Simulation summary

SnGeTe3 (Ima2)
functional: DFT (PBEsol)
Debye characteristic temperature from elastic data: 164.9 K

CuNi5Ag6Al4 (Fmm2)
functional: DFT (r2SCAN)
crystal density: 8.323 g/cc
avg. NN distance rNN: 2.602 Å
unit cell dimension a: 8.636 Å
b: 11.01 Å
length of lattice vector c: 9.330 Å
Cu–neighbour distance averaged over the 12 closest atoms: 2.699 Å

VNbO4 (C2/m), (110) surface, 11.0 Å thin film
functional: SevenNet-l3i5 (machine-learned potential)
E_surf: 0.64 J/m²

MgMoN2 (P6_3/mmc), substitutional Mn on the Mg site (Mn_Mg), doped with 12.5% manganese
functional: r2SCAN-L
total spin magnetic moment of the cell: 5 μ_B
largest on-site spin moment: 4.185 μ_B